When SiSn (Cm) is calculated with PET-OMAD-S (machine-learned potential), the V/N is 26.7 Å³ per atom.
We ran PBE+U on GdAg3B (Pm-3m) and found that its maximum spin magnetic moment on a single atom is 7.183 μ_B.
We ran DFT-PBEsol on SiO2 (P6222) (+3% uniaxial strain along [0001], other dimensions held) (remark: doubtful) and found that its hole conductivity effective mass (directional harmonic mean) is 2.557 m0.
We ran HSE06@PBE on GaAs (gallium(III) arsenide) (uniaxial [111] strain of +2%, laterally clamped) and found that its calculated minimum direct band gap is 1.025 eV. When unstrained GaAs (F-43m) is measured, the band gap is 1.43 eV (bulk).